Simulation summary

## tetragonal Pb2ZrTiO6 (space group I4mm, No. 107)
rev-vdW-DF2 results
net magnetization: 0.00 μB per atom

## cubic Laves phase YPt2, (100) facet
DFT-PBE results
E_surf: 1.37 J m-2